Computed values

Compound  Symmetry  Method  Result
HfZr2Al4C6  R-3m  r²SCAN  11 component of the elastic stiffness tensor in Voigt notation 407 GPa; 12 component of the elastic stiffness tensor in Voigt notation 124 GPa; 13 component of the elastic stiffness tensor in Voigt notation 85.5 GPa; 33 component of the elastic stiffness tensor in Voigt notation 407 GPa; 44 component of the elastic stiffness tensor in Voigt notation 141 GPa; 14 component of the elastic stiffness tensor in Voigt notation -6.0 GPa
YBiSiO5  Pbca  r²SCAN  11 component of the elastic stiffness tensor in Voigt notation 198 GPa; 12 component of the elastic stiffness tensor in Voigt notation 75.5 GPa; 13 component of the elastic stiffness tensor in Voigt notation 79.4 GPa; 22 component of the elastic stiffness tensor in Voigt notation 187 GPa; 23 component of the elastic stiffness tensor in Voigt notation 96.6 GPa; 33 component of the elastic stiffness tensor in Voigt notation 181 GPa
CuRuO(AsO4)  P-1  r²SCAN  44 component of the elastic stiffness tensor in Voigt notation 69.8 GPa; 55 component of the elastic stiffness tensor in Voigt notation 63.9 GPa; 66 component of the elastic stiffness tensor in Voigt notation 51.5 GPa; 14 component of the elastic stiffness tensor in Voigt notation 11.8 GPa; 15 component of the elastic stiffness tensor in Voigt notation 32.7 GPa; 16 component of the elastic stiffness tensor in Voigt notation -26.5 GPa
bismuth cobalt rhodium oxide (Bi2CoRhO6)  P21/c  r2SCAN+U  44 component of the elastic stiffness tensor in Voigt notation 74.5 GPa; 55 component of the elastic stiffness tensor in Voigt notation 59.1 GPa; 66 component of the elastic stiffness tensor in Voigt notation 44.3 GPa; 15 component of the elastic stiffness tensor in Voigt notation -18.7 GPa; 25 component of the elastic stiffness tensor in Voigt notation -9.3 GPa; 35 component of the elastic stiffness tensor in Voigt notation -7.7 GPa
Cu3Ga intermetallic  P63/mmc  r²SCAN  11 component of the elastic stiffness tensor in Voigt notation 216 GPa; 12 component of the elastic stiffness tensor in Voigt notation 133 GPa; 13 component of the elastic stiffness tensor in Voigt notation 97.5 GPa; 33 component of the elastic stiffness tensor in Voigt notation 260 GPa; 44 component of the elastic stiffness tensor in Voigt notation 51.1 GPa
lanthanum silver gallium sulfide (La2AgGaS5)  Cmc21  r²SCAN  11 component of the elastic stiffness tensor in Voigt notation 145 GPa; 12 component of the elastic stiffness tensor in Voigt notation 47.4 GPa; 13 component of the elastic stiffness tensor in Voigt notation 49.5 GPa; 22 component of the elastic stiffness tensor in Voigt notation 77.7 GPa; 23 component of the elastic stiffness tensor in Voigt notation 47.8 GPa; 33 component of the elastic stiffness tensor in Voigt notation 105 GPa
La2Fe2Ge2N  C2/m  r²SCAN  46 component of the elastic stiffness tensor in Voigt notation 10.3 GPa
Bi6RuO12  P-1  r²SCAN  11 component of the elastic stiffness tensor in Voigt notation 133 GPa; 12 component of the elastic stiffness tensor in Voigt notation 51.9 GPa; 13 component of the elastic stiffness tensor in Voigt notation 52.3 GPa; 22 component of the elastic stiffness tensor in Voigt notation 127 GPa; 23 component of the elastic stiffness tensor in Voigt notation 62.3 GPa; 33 component of the elastic stiffness tensor in Voigt notation 146 GPa
LaAuOS  Cmme  r²SCAN  44 component of the elastic stiffness tensor in Voigt notation 18.1 GPa; 55 component of the elastic stiffness tensor in Voigt notation 44.2 GPa; 66 component of the elastic stiffness tensor in Voigt notation 39.4 GPa
inverse spinel nickel cobalt oxide  Imma  r2SCAN+U  11 component of the elastic stiffness tensor in Voigt notation 305 GPa; 12 component of the elastic stiffness tensor in Voigt notation 119 GPa; 13 component of the elastic stiffness tensor in Voigt notation 192 GPa; 22 component of the elastic stiffness tensor in Voigt notation 335 GPa; 23 component of the elastic stiffness tensor in Voigt notation 165 GPa; 33 component of the elastic stiffness tensor in Voigt notation 252 GPa
CrCo5Al6  Cmmm  r²SCAN  11 component of the elastic stiffness tensor in Voigt notation 336 GPa; 12 component of the elastic stiffness tensor in Voigt notation 25.9 GPa; 13 component of the elastic stiffness tensor in Voigt notation 109 GPa; 22 component of the elastic stiffness tensor in Voigt notation 332 GPa; 23 component of the elastic stiffness tensor in Voigt notation 102 GPa; 33 component of the elastic stiffness tensor in Voigt notation 300 GPa
Na3AgO2  Ibam  r²SCAN  44 component of the elastic stiffness tensor in Voigt notation 26.6 GPa; 55 component of the elastic stiffness tensor in Voigt notation 25.6 GPa; 66 component of the elastic stiffness tensor in Voigt notation 35.0 GPa
tin tantalum telluride (SnTa2Te4)  P21/c  r2SCAN+rVV10  11 component of the elastic stiffness tensor in Voigt notation 131 GPa; 12 component of the elastic stiffness tensor in Voigt notation 38.0 GPa; 13 component of the elastic stiffness tensor in Voigt notation 10.1 GPa; 22 component of the elastic stiffness tensor in Voigt notation 151 GPa; 23 component of the elastic stiffness tensor in Voigt notation 12.0 GPa; 33 component of the elastic stiffness tensor in Voigt notation 33.2 GPa
erbium orthotantalate (ErTaO4)  P2/c  r²SCAN  44 component of the elastic stiffness tensor in Voigt notation 62.7 GPa; 55 component of the elastic stiffness tensor in Voigt notation 78.5 GPa; 66 component of the elastic stiffness tensor in Voigt notation 76.9 GPa; 15 component of the elastic stiffness tensor in Voigt notation 19.5 GPa; 25 component of the elastic stiffness tensor in Voigt notation -7.2 GPa; 35 component of the elastic stiffness tensor in Voigt notation 14.4 GPa
FeSb2Se4  C2/m  r2SCAN+rVV10  46 component of the elastic stiffness tensor in Voigt notation 1.7 GPa
Pd6PtAu intermetallic  P4/mmm  r²SCAN  11 component of the elastic stiffness tensor in Voigt notation 234 GPa; 12 component of the elastic stiffness tensor in Voigt notation 163 GPa; 13 component of the elastic stiffness tensor in Voigt notation 168 GPa; 33 component of the elastic stiffness tensor in Voigt notation 232 GPa; 44 component of the elastic stiffness tensor in Voigt notation 68.1 GPa; 66 component of the elastic stiffness tensor in Voigt notation 73.6 GPa
zinc cobalt oxide (ZnCo3O7)  R-3  r2SCAN+U  15 component of the elastic stiffness tensor in Voigt notation 2.4 GPa
lithium iron oxide (Li3FeO4)  P2/c  r2SCAN+U  44 component of the elastic stiffness tensor in Voigt notation 82.3 GPa; 55 component of the elastic stiffness tensor in Voigt notation 75.7 GPa; 66 component of the elastic stiffness tensor in Voigt notation 65.3 GPa; 15 component of the elastic stiffness tensor in Voigt notation 21.1 GPa; 25 component of the elastic stiffness tensor in Voigt notation -17.1 GPa; 35 component of the elastic stiffness tensor in Voigt notation -7.8 GPa
Co5Al intermetallic  Cmmm  r²SCAN  11 component of the elastic stiffness tensor in Voigt notation 262 GPa; 12 component of the elastic stiffness tensor in Voigt notation 151 GPa; 13 component of the elastic stiffness tensor in Voigt notation 149 GPa; 22 component of the elastic stiffness tensor in Voigt notation 359 GPa; 23 component of the elastic stiffness tensor in Voigt notation 54.4 GPa; 33 component of the elastic stiffness tensor in Voigt notation 361 GPa
barium lanthanum fluoride (BaLaF6)  P-1  r²SCAN  24 component of the elastic stiffness tensor in Voigt notation -7.1 GPa; 25 component of the elastic stiffness tensor in Voigt notation 5.7 GPa; 26 component of the elastic stiffness tensor in Voigt notation 2.3 GPa; 34 component of the elastic stiffness tensor in Voigt notation -5.7 GPa; 35 component of the elastic stiffness tensor in Voigt notation 10.6 GPa; 36 component of the elastic stiffness tensor in Voigt notation 2.4 GPa
BaCaMgSbP  Cmc21  r2SCAN+rVV10  44 component of the elastic stiffness tensor in Voigt notation 17.7 GPa; 55 component of the elastic stiffness tensor in Voigt notation 32.8 GPa; 66 component of the elastic stiffness tensor in Voigt notation 40.7 GPa
CaMg5Au2 intermetallic  Immm  r²SCAN  44 component of the elastic stiffness tensor in Voigt notation 15.5 GPa; 55 component of the elastic stiffness tensor in Voigt notation 33.4 GPa; 66 component of the elastic stiffness tensor in Voigt notation 34.4 GPa
strontium platinum nitride (Sr6Pt2N)  P21/c  r²SCAN  11 component of the elastic stiffness tensor in Voigt notation 52.5 GPa; 12 component of the elastic stiffness tensor in Voigt notation 23.8 GPa; 13 component of the elastic stiffness tensor in Voigt notation 19.3 GPa; 22 component of the elastic stiffness tensor in Voigt notation 56.8 GPa; 23 component of the elastic stiffness tensor in Voigt notation 28.9 GPa; 33 component of the elastic stiffness tensor in Voigt notation 41.5 GPa
Ca2PdRuO6  C2/m  r²SCAN  11 component of the elastic stiffness tensor in Voigt notation 261 GPa; 12 component of the elastic stiffness tensor in Voigt notation 100 GPa; 13 component of the elastic stiffness tensor in Voigt notation 156 GPa; 22 component of the elastic stiffness tensor in Voigt notation 241 GPa; 23 component of the elastic stiffness tensor in Voigt notation 124 GPa; 33 component of the elastic stiffness tensor in Voigt notation 254 GPa
cesium gadolinium mercury selenide (CsGdHgSe3)  Cmcm  r2SCAN+rVV10  11 component of the elastic stiffness tensor in Voigt notation 62.3 GPa; 12 component of the elastic stiffness tensor in Voigt notation 16.8 GPa; 13 component of the elastic stiffness tensor in Voigt notation 11.6 GPa; 22 component of the elastic stiffness tensor in Voigt notation 35.4 GPa; 23 component of the elastic stiffness tensor in Voigt notation 11.6 GPa; 33 component of the elastic stiffness tensor in Voigt notation 81.7 GPa
hafnium nickel silicide (HfNiSi)  Pnma  r²SCAN  44 component of the elastic stiffness tensor in Voigt notation 130 GPa; 55 component of the elastic stiffness tensor in Voigt notation 120 GPa; 66 component of the elastic stiffness tensor in Voigt notation 138 GPa
silver copper aluminum telluride (Ag2CuAlTe4)  I-4  r2SCAN+rVV10  16 component of the elastic stiffness tensor in Voigt notation 0.0 GPa
praseodymium rhenium silicide (PrRe4Si2)  Cmmm  r²SCAN  11 component of the elastic stiffness tensor in Voigt notation 346 GPa; 12 component of the elastic stiffness tensor in Voigt notation 128 GPa; 13 component of the elastic stiffness tensor in Voigt notation 72.1 GPa; 22 component of the elastic stiffness tensor in Voigt notation 274 GPa; 23 component of the elastic stiffness tensor in Voigt notation 131 GPa; 33 component of the elastic stiffness tensor in Voigt notation 314 GPa
Y3CuGeS7  P63  r²SCAN  11 component of the elastic stiffness tensor in Voigt notation 130 GPa; 12 component of the elastic stiffness tensor in Voigt notation 41.7 GPa; 13 component of the elastic stiffness tensor in Voigt notation 54.3 GPa; 33 component of the elastic stiffness tensor in Voigt notation 65.0 GPa; 44 component of the elastic stiffness tensor in Voigt notation 39.9 GPa
elpasolite Rb2KScF6  -  r²SCAN  11 component of the elastic stiffness tensor in Voigt notation 89.8 GPa; 12 component of the elastic stiffness tensor in Voigt notation 14.3 GPa; 44 component of the elastic stiffness tensor in Voigt notation 8.6 GPa
Ag8AlSn2 intermetallic  P-1  r²SCAN  45 component of the elastic stiffness tensor in Voigt notation 8.4 GPa; 46 component of the elastic stiffness tensor in Voigt notation 5.3 GPa; 56 component of the elastic stiffness tensor in Voigt notation 3.8 GPa
La2NiPd intermetallic  P21/m  r²SCAN  46 component of the elastic stiffness tensor in Voigt notation 3.3 GPa